Computed values

| Crystal | Space group | System | Theory | Remark | Result | observed |
|---|---|---|---|---|---|---|
| Ru₂Ir | - | (0001) thin film, t_film ≈ 13 Å, surface ∥ parent {111}_cubic, outermost Ru → Fe | revPBE | - | net spin moment 0.93 μB per atom | - |
| (10-10)-oriented LiCu₂Sn surface | P6₃/mmc | slab thickness = 10.9 Å | DFT-LDA | - | electron work function 4.92 eV | - |
| aluminum chloride | C2/m | two-dimensional structure, 4L | r2SCAN+D4 | - | energy of cleavage 0.16 J m-2 | - |
| rubidium hexafluorosilicate | Fm-3m | - | r2SCAN meta-GGA | - | calculated energy band gap 8.32 eV | - |
| Ge₃Si₃N₈ | R3 | neutral vacancy on the Ge sublattice (V_Ge), 28-atom supercell | DFT (PBEsol) | - | average outward relaxation of the first-neighbor shell around the defect 0.002 Å; maximum host-atom displacement Δr_max 0.124 Å | - |
| Cu₂Ga₂Se₃S | I4/mmm | - | DFT (PBE) | doubtful: it includes the strain energy of another functional's geometry | ΔH_mix relative to CuGaSe₂ (P4/mmm) and CuGaS₂ (P4/mmm) 3.634 meV atom⁻¹ | - |
| WRuO₄ | P-42₁m | - | PET-OMat-S (machine-learned potential) | - | incompressibility 234 GPa | - |
| zinc blende aluminum phosphide | - | - | DFT (PBE) | - | calculated energy band gap 1.59 eV | band gap = 2.45 eV (300 K, indirect) |
| TaRuCo₂ | P4/mmm | neutral vacancy on the Co sublattice (V_Co), 32-atom supercell | DFT (PBEsol) | - | electronic DOS in a window of about ±0.4 eV centered on the Fermi energy 1.119 states/eV per atom | - |
| cubic rubidium sulfide | - | - | DFT (PBEsol) | - | calculated energy band gap 2.00 eV | - |
| (010)-oriented Ga₄P₂AsSb surface | Cm | slab thickness = 4.0 Å | HSE06@PBE | - | calculated minimum direct band gap 2.390 eV | - |
| NaLiTa₂O₆ | R3 | - | HSE06@PBE | - | calculated energy band gap 6.46 eV | - |